Simulation summary

| Crystal | Case | Theory | Remark | Result |
|---|---|---|---|---|
| O vacancy with added N near the amorphous SiO<sub>2</sub>/amorphous InGaZnO<sub>4</sub> interface | 3.3 Å deep in a-InGaZnO<sub>4</sub>, measured from interface 1 | TASK | one site in one model; the passivant doesn't stay bonded at the defect; includes a wider rearrangement of the stack; an unsure charge correction; the same calculation in HSE06 missed its lab check | defect level (+5/-1) above E<sub>V</sub> of a-InGaZnO<sub>4</sub> 1.41 eV |
| fluorine interstitial close to the amorphous Al<sub>2</sub>O<sub>3</sub>/amorphous InGaZnO<sub>4</sub> interface | located 6.3 Å inside the amorphous InGaZnO<sub>4</sub> layer from interface 2, coordinated by 2 In at charge +1 and by 2 In + 1 Zn at charge -1 | hybrid DFT (HSE06) | one site in one model; a metastable level; involves a charge at which the stack's own anions bond to each other; this method missed its lab check | defect level (+1/0) above E<sub>V</sub> of a-InGaZnO<sub>4</sub> 1.98 eV; (+1/0) charge transition level below the CBM of amorphous InGaZnO<sub>4</sub> 0.65 eV; defect level (+1/0) above E<sub>V</sub> of a-Al<sub>2</sub>O<sub>3</sub> 1.91 eV; (+1/0) charge transition level below the CBM of amorphous Al<sub>2</sub>O<sub>3</sub> 3.53 eV |